DFT (PBEsol) run on trigonal La1 O6 Pt1 Sb1 (No. 149) finished: elastic constant C33 = 165.8 GPa, elastic constant C44 = 59.59 GPa, Hill-averaged Poisson ratio = 0.342, vL (polycrystal) = 5.422 km/s, transverse acoustic velocity vT in polycrystalline form = 2.657 km/s, elastic-constant Debye temperature TD = 370.3 K